CrMoO6, sheet, -1% biaxial strain in its plane
functional: GGA-PBEsol
harmonic mean of the directional hole effective masses: 1.088 mₑ
strain energy per atom: 1.513 meV atom⁻¹
average in-plane stress (tensile positive): -0.917 N/m